compound	symmetry	system	functional	result
trigonal tantalum chromium aluminum carbide (Ta<sub>3</sub>CrAl<sub>2</sub>C<sub>2</sub>)	P3m1, trigonal	-	BEEF-vdW	density of states within about 0.4 eV of the Fermi energy 0.470 states/eV per atom
orthorhombic intermetallic Hf<sub>2</sub>NbAl	Cmcm, orthorhombic	(010) slab, 9.9 Å thick film	DFT-HSE06	computed energy band gap 0.00 eV